Calculated properties

Within PBEsol, IrBi2 (space group P21/c) is found to have a ⟨dNN⟩ (Ir site, 6-fold coordination) of 2.731 angstrom. Within PBE, Ir5CoAl6 (space group Cmmm) (-1% strain applied along the [100] axis) is found to have a total magnetic moment per atom of 0.05 μB per atom. Li4H4SeSO10 (space group P1) was studied in PBEsol, where its distance from lithium to the furthest atom in its first coordination sphere equals 1.990 angstrom. double perovskite strontium copper tellurate was studied in PBE, where its total magnetic moment per atom equals 0.10 μB per atom. NiFe (space group Pm-3m) (on the lattice of NiZn) was studied in PBEsol, where its mean nearest-neighbour (NN) spacing equals 2.462 angstrom and its ⟨dNN⟩ (Fe site, 8-fold coordination) equals 2.462 angstrom. Within PBEsol, ZrMoPt4Si6 (space group Pm) (+1.5% strain applied along the [001] axis) is found to have a unit-cell edge length a of 5.493 angstrom, a b lattice parameter of 3.524 angstrom, a unit-cell edge length c of 9.494 angstrom, a theoretical density of 10.26 g/cm3, a mean nearest-neighbour (NN) spacing of 2.457 angstrom and a shortest Si nearest-neighbour distance of 2.400 angstrom. ZrTaN2 (space group P-6) was studied in SevenNet-l3i5 (machine-learned potential), where its atomic volume equals 12.4 A^3/atom. Within LAK, Sn3As4 (space group Fd-3m) (remark: doubtful: it includes the strain energy of another functional's geometry) is found to have an energy difference ΔE with respect to the P63/m phase of -6.54 meV/atom. Within CHGNet 0.3.0+D3(BJ) (machine-learned potential), NaLiAg2In4S8 (space group C2) ((001)-plane biaxial strain: +1.5%) is found to have an atomic volume of 24.1 A^3/atom. Mg6ZnO7 (space group R-3m) was studied in PBEsol, where its atomic volume equals 9.4 A^3/atom. rock-salt zirconium mononitride was studied in PBE (remark: without LO-TO splitting), where its highest phonon wavenumber at q = 0 (without LO–TO splitting) equals 478 cm⁻¹. Within WC, ScCuS2 (space group P3m1) is found to have an enthalpy of formation of -1.45 eV per atom.